formula, space group, functional, remark, result
SrZrO3, "Amm2, No. 38", DFT (r2SCAN), -, calculated band gap Eg 4.15 eV
beta-GaAlO3, "C2/m, No. 12", MACE-MPA-0+D3(BJ) (machine-learned potential), without LO-TO splitting, maximum zone-center phonon frequency (no LO-TO splitting) 778 cm-1